{"formula": "F-terminated β-Ga2O3(010) (11.6 F/nm²)", "case": "ligand transfer F* + TiBr4 → Br* + TiFBr3, which hands Br to a top Ga atom (originally bonded to 3 F and 2 O), surface unit cell of 1.37 nm²", "xc": "ωB97M-V//r2SCAN+rVV10", "remark": "not checked against measurements; the surface is metastable, as it has a lower form", "E_ads of the reactant prior to reaction (more negative = stronger binding) [eV]": -1.52, "reaction energy at infinite separation of both reactants and products [eV]": -0.80, "reaction energy to the adsorbed products, referenced to the separated reactants, excluding desorption [eV]": -1.36, "energy of the desorbed gaseous product relative to its adsorbed state [eV]": 0.56}